DFT results

The (001) surface of Ga4Se3S (space group P2/m) was studied in r²SCAN+rVV10, where its ionization potential equals 5.89 eV.

rutile-type rhodium dioxide was studied in r2SCAN meta-GGA, where its ρ equals 7.18 g/cm3, its energy relative to the most stable decomposition products equals -206 meV per atom, its atomisation energy per atom equals 4.66 eV/atom and its density of states at the Fermi level equals 0.44 per eV per atom. Measurements on it find a density of 7.2 g/cm³ (tetragonal, 298 K).

triclinic Tl2MgNiAl10F36 (space group P-1) was studied in r2SCAN meta-GGA, where its E_form equals -3.63 eV/atom.

Within phonons alone in PBEsol, with the spins held in order, at 300 K, cubic NbMnFeCo (space group F-43m) is found to have a phonon-limited electrical resistivity at room temperature of 15.32 μΩ-cm and a phonon-limited electron mean free path at room temperature of 11.6 nm.

tetragonal ZnGa2SnN4 (space group P-42m) was studied in r²SCAN, from the elastic constants, where its compressional wave speed in the polycrystal equals 6.80 km/s, its polycrystalline transverse sound velocity equals 3.75 km/s and its Debye temperature θD calculated from elastic constants equals 530 K.

Within r²SCAN, static, by perturbation theory, monoclinic KPS2 (space group Cc) is found to have a static powder d_eff of 5.48 pm/V and a maximum static SHG coefficient for parallel polarizations of 9.96 pm/V.

Within r²SCAN+rVV10, cubic Ta3Ir4In2Sb3 (space group P-43m) is found to have a net magnetic moment μ of 0.00 μ_B/atom.

tetragonal VMnFe6 (space group P4/mmm) was studied in r2SCAN meta-GGA, where its net magnetic moment μ equals 2.04 μ_B/atom.